Within HSE06, Al_In (site 1 of 2) in indium vanadate-I (1/4 substitution) is found to have a substitutional energy of -2.9 eV. Br_O in orthorhombic HHgOF (P212121) (1/8 substitution) was studied in HSE06+D3(BJ) (remark: doubtful: it includes the strain energy of another functional's geometry), where its substitutional energy equals 1.9 eV. Within PET-OMAD-S (machine-learned potential), Si_Al (site 2 of 3) in trigonal InAl3N2P2 (P3m1) (1/12 substitution) is found to have a substitutional energy of 1.9 eV. Within MS-B86bl, S_O (6-fold site) in tetragonal K3NO3 (I4cm) (1/12 substitution) is found to have a substitutional energy of 0.1 eV. Cd substituting for Fe in Fe3Ge (Pm-3m) (1 in 24) was studied in MS-B86bl (remark: doubtful: it includes the strain energy of another functional's geometry), where its substitutional energy equals 2.3 eV. Within BLYP, In_Sc (6-fold site) in rhombohedral Sc7Cl12 (R-3) (1/14 substitution) (remark: doubtful: it includes the strain energy of another functional's geometry) is found to have a substitutional energy of 1.3 eV. Within HSE06, Al_Ge in trigonal GeSb4S7 (P-3m1) (1/4 substitution) (remark: doubtful: it includes the strain energy of another functional's geometry) is found to have a substitutional energy of -1.4 eV. Sb_S in orthorhombic ordered MgS0.25Te0.75 (Pmn21) (1/4 substitution) was studied in r2SCAN+D3(BJ) (remark: doubtful: it includes the strain energy of another functional's geometry), where its substitutional energy equals 3.9 eV. C_N (next to 4 In) in triclinic In2AlNP2 (P1) (1/4 substitution) was studied in HSE06 (remark: doubtful: it includes the strain energy of another functional's geometry), where its substitutional energy equals 2.3 eV. Se_S (next to 1 Sb) in a sheet of SbS2 (1/20 substitution) was studied in BLYP+D3 (remark: doubtful: it includes the strain energy of another functional's geometry), where its substitutional energy equals 0.4 eV. Within rSCAN, Ga_Ge (site 2 of 3) in monoclinic Sn2Ge3Si7 (Pm) (1/6 substitution) (remark: doubtful: it includes the strain energy of another functional's geometry) is found to have a substitutional energy of 0.2 eV. Within MACE-MPA-0 (machine-learned potential), Ga_Al in orthorhombic ZnCrAlS4 (Imma) (1/4 substitution) is found to have a substitutional energy of 1.4 eV. Within PET-OMat-S (machine-learned potential), Co_Mn in hexagonal RbMnI3 (P63/mmc) (1/6 substitution) is found to have a substitutional energy of 1.3 eV. Al_Ga in tetragonal Y2PdGa (P4/mmm) (1/8 substitution) was studied in PET-OMat-S (machine-learned potential), where its substitutional energy equals 0.4 eV. Within r²SCAN, Sr_Ba in tetragonal Ba2IrGaN (P4/mmm) (1/12 substitution) is found to have a substitutional energy of 0.0 eV. Within r²SCAN, Mn_Fe in cubic V6FeIr (Pm-3) (1/4 substitution) is found to have a substitutional energy of 0.0 eV.